DFT results

Formula  Space group  Case  Functional  Remark  Result
CoSi₂  Fm3̄m  Rh impurity, chemical potentials bounded by the elemental phases or spontaneous vacancy formation, competing compounds not considered  PBEsol on r²SCAN geometries  not checked against measurements  equilibrium activation energy for diffusion by the interstitial mechanism, relative to its most stable site (Co-rich limit) 2.62 eV; equilibrium activation energy for diffusion by the interstitial mechanism, relative to its most stable site (Si-rich limit) 3.41 eV
Zn₂SnO₄ (P₄₁₂₂) with Hf at 3.1×10²¹ cm⁻³ on 12.5% of Zn sites  -  dopants: neutral and periodic, site neighbors: 6 O, lattice: undoped r2SCAN, site symmetry: 1, SOC: off  LAK on r²SCAN geometries  not checked against measurements; another form is close in energy, and other methods may prefer it  calculated centroid of the second-lowest in-gap impurity band, measured from the valence band maximum 2.54 eV; calculated bottom of the second impurity band from the bottom of the gap, referenced to the valence band maximum 1.61 eV; calculated E_top of the second-lowest in-gap impurity band − E_VBM 2.93 eV; band filling of the second-lowest impurity band inside the gap 100 %; Hf-projected weight of the second-lowest impurity band within the bandgap 2 %; projection onto Hf's neighbours of the second-lowest in-gap impurity band 39 %
Mg-decorated Σ3(111)/[11̄0] coherent twin GB in fcc-Al  -  on Al sites, solute coverage 2.89 atoms/nm²  r²SCAN + Landauer transport  this method missed its lab check on pure metals' clean boundaries; the solute hardly binds there; the solute's site lies off the boundary plane; may not be converged  change in specific resistance relative to the clean grain boundary 0.018 fΩ m²; resistance-area product 0.154 fΩ m²; R̄ 17.7 %; conductance per area from the Landauer formula 1.150 ×10¹⁵ S/m²
reaction Ru(tmm)(CO)3* → Ru(tmm)(CO)2* + CO* on Ru(10-15) precovered with 8.9 O per nm²  -  1.69 nm² cell, tmm: trimethylenemethane  rev-vdW-DF2  this method missed its lab check on clean surfaces' barriers; the layer has a lower arrangement that the search missed; the barrier may be far too high, as the path may not begin at the reactant's lowest pose; the layer rearranges into a higher form than its reference, and a lower one may exist; the search may have missed a lower arrangement of the layer  transition-state level on the energy profile, with the gas-phase reactant as zero -2.42 eV
rutile GeO2  P42/mnm  As on Ge's site, charge 0, spin 1/2, about D2h symmetry, nucleus: O with 2 Ge at 1.87 Å and 1 As at 1.95 Å, 1.95 Å from the atom with the most spin, mean of 2 alike  r²SCAN on HSE06 geometries  this charge is never the stable one  nuclear quadrupole coupling constant of ¹⁷O 8.11 MHz; net unpaired spin inside the atomic Voronoi polyhedron 0.066 electrons
amorphous La₂Si₂O₇ network  -  reaction Si-O + CH3OH → Si-OCH3 + H-O of one molecule with one Si-O bond, at one 1.63 Å bond picked for a low transition state and for a low product, with the attacked Si bonded to 4 O, and the leaving O to 1 Si and 2 La at angles of 100° and 130° to the bond  r²SCAN on r²SCAN+rVV10 geometries  barely checked against measurements; a learned potential made the glass; other bonds change too; probably about 0.2 eV too low, to judge by coupled cluster on molecules; the search is unsure in glasses with a metal; the highest of 2 saddles; includes a lasting rearrangement of the glass  saddle-point energy (isolated molecule + pristine glass taken as zero) 0.48 eV
bilayer of GaSe-type Ga2SSe (S-Ga-Ga-Se from the bottom) in AbbA CbbC stacking  -  stacking written from the bottom layer up, anion sites capitalized  HSE06 on r²SCAN+rVV10 geometries  not checked against measurements  calculated E_gap 2.61 eV
Nb_2 cluster on α-cristobalite SiO₂(101) (2.4 OSiMe3/nm², 2.4 OH/nm²)  -  most stable isomer not lying flat on the surface  r²SCAN+rVV10  may include a change of the surface itself; an atom lies within the surface  r_min(Nb-Nb) within the cluster 2.09 angstrom; d_min(O_surf) 2.42 angstrom; net Bader charge of the cluster 0.34 e; sum of the Hirshfeld spin moments of the cluster atoms 0.1 Bohr magnetons; cluster–support adhesion energy, E_adh (gas-phase cluster fixed in the adsorbed geometry as reference, positive for binding) 1.15 eV
interstitial O near the interface of SiO2 on the polar faces of 4H-SiC  -  4.9 Å into the 4H-SiC from interface 2, the C face, (000-1), of 4H-SiC against SiO2, bonded to 1 C + 2 Si at charge +2, bonded to 3 Si at charge -2  TASK  one site in one model; one charge is only metastable; the same calculation in HSE06 missed its lab check  thermodynamic transition level ε(+2/+1) relative to the 4H-SiC valence band maximum -0.46 eV; thermodynamic transition level ε(+1/0) relative to the 4H-SiC valence band maximum -0.30 eV; thermodynamic transition level ε(0/-1) relative to the 4H-SiC valence band maximum 3.21 eV
single-layer AgAlP₂Se₆ with the CuInP₂S₆ structure  -  upward-pointing dipole, relaxed from a polar starting structure  r²SCAN+rVV10  not checked against measurements; it has no polar well  Ag–Se separation, Ag with coordination 6 2.86 angstrom; Al–Se separation, Al with coordination 6 2.58 angstrom
Cu  Fm3̄m  diffusion of interstitial Br, via kick-out of Cu by Br, p(HBr) = p(H₂) = 1 bar, assuming the dilute limit and no compound formation  RPBE + harmonic transition-state theory on rescaled r²SCAN geometries and vibrations  not checked against measurements; the small cell strains the interstitial, raising its energy; the small cell strains the saddle, raising its energy; one saddle of the network is mostly a move of host atoms, with an assumed prefactor; one hop wasn't confirmed by a DFT saddle, so a barrier may be higher  log₁₀ of the permeability Φ (atoms m⁻¹ s⁻¹) at 100 °C -61.1; log₁₀ of the permeability Φ (atoms m⁻¹ s⁻¹) at 400 °C -26.0; log₁₀ of the permeability Φ (atoms m⁻¹ s⁻¹) at 800 °C -9.7
TiAlN₂  I4₁/amd  I bound to the N vacancy, I adjacent to 3 Al, 3 Ti, 10 N (vacancy creation included, I from HI → H₂ release, removed N to the pure element)  r²SCAN+rVV10 on rescaled r²SCAN geometries  not checked against measurements; the small cell strains the trapped impurity, raising its energy  solution energy without ZPE correction 12.87 eV; solution energy with zero-point vibrational energy (ZPVE) evaluated at the r2SCAN level 12.90 eV
rearranged form of bare C54-TiSi₂(001), after adsorbing 3.8 N per nm²  -  removal of one surface atom as Ti(g), periodic surface cell, 1.57 nm² in area  RPBE//r²SCAN+rVV10  not checked against measurements; a rebuilt layer, which a real surface needn't reach; an upper bound  E_removal (easiest site found, any ligands from the surface) 7.23 eV
amorphous In-Zn mixed oxide with a molar In-to-Zn ratio of 1:2  -  O atom (neighbours Zn at 1.97 Å (which has 4 O), Zn at 2.03 Å (4 O), In at 2.11 Å (5 O), In at 2.31 Å (6 O); 2.23 Å from the defect) at an O vacancy (charge +2; the missing O was bonded to 2 In and 2 Zn; nearest metals Zn at 1.7 Å, In at 2.2 Å, In at 2.3 Å, Zn at 2.9 Å and Zn at 3.2 Å)  r²SCAN ΔSCF  not checked against measurements; a learned potential made the glass; without the cell's charged background, about 0.2 eV higher per unit of positive charge  O 1s XPS binding energy shift vs. the mean over O atoms in the defect-free film 0.63 eV
shorted MIM capacitor with a wurtzite GaN(0001) layer and LaNiO₃(001) electrodes (LaO termination)  -  8 cation monolayers thick, cubic perovskite LaNiO₃ strained to fit the film, single domain  r²SCAN+rVV10  not checked against measurements  average out-of-plane polar off-centering of cations relative to anions in the bulk 0.64 angstrom
H loss from SiH₂I₂* to give SiHI₂* and H* on the Si-terminated (112) facet of tetragonal-phase WSi₂ already carrying 8.0 Cl adatoms per nm²  -  slab area 1.24 × 10⁻¹⁴ cm² per cell  harmonic transition-state theory on RPBE//rev-vdW-DF2  the surface itself rearranges; the layer rearranges into a lower form than its reference; the layer has a lower arrangement that the search missed; counts from the reactant's rearranged layer; the top may be too high, as its layer is in a higher form than the reactant's; may include a further rebuilding of the surface; no saddle was found on the path; the reactant is unbound in this method, so this means little  decadic logarithm of the forward rate coefficient in s⁻¹ at 200 °C -8.4; decadic logarithm of the forward rate coefficient in s⁻¹ at 300 °C -4.5; decadic logarithm of the forward rate coefficient in s⁻¹ at 400 °C -1.7
amorphous In-Zn mixed oxide with a molar In-to-Zn ratio of 5:1  -  In atom (bonded to 5 O; to 6 O without the defect; 2.98 Å from the defect) at interstitial H (charge -1; as a hydroxyl; nearest metals In at 2.6 Å, In at 3.0 Å, In at 3.0 Å, In at 3.3 Å and In at 3.3 Å)  LAK on r²SCAN geometries  such values missed their lab check, which had only other elements; a learned potential made the glass; the structure isn't a minimum in HSE06; it may ionize in a larger cell; metals trap two of the electrons, and in HSE06 such forms are almost never as stable as charge +1; includes a lasting rearrangement of the glass  ¹¹⁵In NQCC (C_Q) -308 MHz
ZrSiO₄  I4₁/amd  La substituting for Zr (LaZr), charge +1, spin 1, about C1 symmetry, nucleus: Zr with 8 O at 2.05 to 2.31 Å, 2.11 Å from the atom with the most spin  r²SCAN on HSE06 geometries  the defect's images may have set the spin's place  quadrupole interaction constant eQV_zz/h for zirconium-91 -27.2 MHz; net unpaired spin inside the atomic Voronoi polyhedron -0.012 electrons
solid CoF₂  P42/mnm  etch reaction CoF2(s) + Hacac(g) → CoF(acac)(g) + HF(g)  HSE06-D3(BJ)//r²SCAN+rVV10  only r2SCAN+rVV10 has a lab check's verdict  total reaction energy per atom removed 2.25 eV
polar orthorhombic (Pca21) HfO₂ with Y on 6.25% of the cation sites and Mo on 3.12% of the cation sites  -  zero stress, single Hf₂₉Y₂MoO₆₄ SQS cell, homogeneous polarization switching with polar and spacer layers interchanged  HSE06 on r²SCAN+rVV10 geometries  not checked against measurements; may be too low, as this method's own top may lie elsewhere; another path to the same state is lower  switching barrier Eb 36.8 meV per formula unit
ordered Hf₀.₅Zr₀.₅O₂  Pc  Sr substituting for Hf paired with Ta substituting for Hf (SrHf–TaHf), polar orthorhombic phase, Hf and Zr in alternate (001) planes, charge -2, spin 1/2, about C1 symmetry, nucleus: O with 2 Zr at 2.09 to 2.12 Å, 1 Ta at 2.14 Å and 1 Sr at 2.33 Å, 2.14 Å from the atom with the most spin  PBEsol on HSE06 geometries  -  isotropic ¹⁷O hyperfine constant A_iso 2.14 MHz; ¹⁷O dipolar hyperfine coupling T (A∥ = a_iso + 2T) -3.21 MHz; nuclear quadrupole coupling constant of ¹⁷O 2.12 MHz; net unpaired spin inside the atomic Voronoi polyhedron 0.038 electrons
decomposition of Si₃H₈* to SiH₃SiH₂SiH₂* + H* over silicon-terminated NbSi₂(101̄2) with preadsorbed niobium (16.9 atoms/nm²)  -  slab area 1.53 × 10⁻¹⁴ cm² per cell  harmonic transition-state theory on RPBE//rev-vdW-DF2  the surface itself rearranges; the layer rearranges into a lower form than its reference; an adsorbed state may be short-lived; the layer is metastable; no saddle, as the path falls straight to the products; may be too fast, as any rise to the separated fragments isn't counted; a reactant or product has no intact minimum; further bonds break past the saddle  log10 of the backward rate constant in site⁻¹ s⁻¹ at 300 °C and unit coverages -5.8
4H-SiC  -  Cd substituting for Si (CdSi), 4H polytype, charge -1, spin 1/2, on the hexagonal site of Si, about C1 symmetry, nucleus: C with 4 Si at 1.87 to 1.89 Å, 6.41 Å from the atom with the most spin  DD-PBE0 on HSE06 geometries  -  isotropic ¹³C hyperfine coupling constant 6.43 MHz; b(¹³C) (where A∥ = a + 2b) 6.10 MHz; net unpaired spin inside the atomic Voronoi polyhedron 0.051 electrons
initially bare α-Al2O3(1-102), after replacing 0.8 O per nm² by S  -  periodic surface cell, 1.22 nm² in area  rev-vdW-DF2//r²SCAN+rVV10  -  vacuum-level shift ΔE_vac from the unmodified surface, with the slab-interior potential as reference 0.36 eV
amorphous form of InGaZnO₄  -  O atom (bonded to 1 In and 2 Ga; 2.90 Å from the defect) at an O vacancy holding two H (charge 0; as one H on metal and a hydroxyl; the missing O was bonded to 3 In; nearest metals In at 2.0 Å, In at 2.2 Å, In at 2.3 Å, Zn at 3.0 Å and In at 3.2 Å)  LAK on r²SCAN geometries  such values missed their lab check; a learned potential made the glass; includes a lasting rearrangement of the glass  C_Q (e²qQ/h) of ¹⁷O 4.94 MHz
isolated Co_ad on Ti(0001) (biaxial tension, ε = 3%)  -  -  transition-state theory on r²SCAN+rVV10 with PBEsol's prefactor  not checked against measurements; the adatom is metastable, as it's lower once it enters or rearranges the surface; functionals disagree on its spin; only a scale, as the barrier is under 3 kT  k_hop per path along the easiest direction (T = 25 °C) 2.9e+11 s⁻¹; k_hop per path along the easiest direction (T = 100 °C) 4.7e+11 s⁻¹; k_hop per path along the easiest direction (T = 250 °C) 8.1e+11 s⁻¹; k_hop per path along the easiest direction (T = 400 °C) 1.1e+12 s⁻¹
amorphous Ga-Zn mixed oxide with a molar Ga-to-Zn ratio of 2:1  -  O atom (bonded to 1 Ga and 2 Zn; to 1 Ga and 3 Zn without the defect; 3.46 Å from the defect) at interstitial H (charge -1; as H on metal; nearest metals Ga at 1.5 Å, Zn at 2.2 Å, Ga at 2.7 Å, Ga at 3.2 Å and Zn at 3.7 Å)  r²SCAN  not checked against measurements; a learned potential made the glass; usually not the lowest form at this charge; without the cell's charged background, about 0.2 eV higher per unit of positive charge; with the core hole its sign may differ  initial-state O 1s binding energy relative to the average for oxygen in the defect-free film -0.46 eV; initial-state O 1s core-level binding energy shift relative to the same atom in the defect-free structure -0.34 eV
HfO₂  Pca2₁  In substituting for Hf (InHf), total magnetization (μB): 2 for q = +1, 1 for q = 0  HSE  the same atoms are lower as another defect; such values missed their lab check  energy of the effective phonon mode at charge +1, 1D configuration coordinate for the +1/0 transition 26 meV; E(q = 0, Req of q = +1) − E(q = 0, Req of q = 0) 1.31 eV; Huang-Rhys parameter for charge state 0, from the relaxed geometry of charge state +1 38; energy of the effective phonon mode at charge 0, 1D configuration coordinate for the +1/0 transition 30 meV; emission bandwidth at 0 K for electron capture by a center of charge +1 0.55 eV
bixbyite In₂O₃  Ia3̄  Se substituting for O (SeO), total magnetization (μB): 0 for q = +6, 1 for q = +5  r²SCAN  it has rearranged away from the named sites; one charge is never the lowest (negative U); an unsure charge correction; one vibration describes it poorly; such values missed their lab check  energy of the effective phonon mode at charge +6, 1D configuration coordinate for the +6/+5 transition 52 meV; energy of the effective phonon mode at charge +5, 1D configuration coordinate for the +6/+5 transition 30 meV
monoclinic CoGe  -  (001) single crystal, in-plane transport perpendicular to [010], fully diffuse surface scattering (p = 0)  r²SCAN + a Boltzmann size-effect model  not checked against measurements; its bulk resistivity comes from a calculation that missed its lab check  resistivity of a 5 nm wide square wire at 295 K 145 μΩ-cm; resistivity of a 10 nm wide square wire at 295 K 95.9 μΩ-cm; resistivity of a 20 nm wide square wire at 295 K 71.6 μΩ-cm
single Rh adatom at a type-A step edge (square microfacet) of Os(0001)  -  -  r²SCAN+rVV10  -  shortest distance to an Os atom at the bottom of the step 2.57 angstrom; Bader charge at the step's foot -0.13 e; unsigned Hirshfeld atomic spin moment at the foot of the step 0.00 Bohr magnetons
Mo₂C  Pbcn  F interstitial (Fᵢ), ground-state configuration, F adjacent to 3 Mo and 1 C  r²SCAN  -  F Bader charge -0.80 e; Bader atomic volume of fluorine 8.6 Å3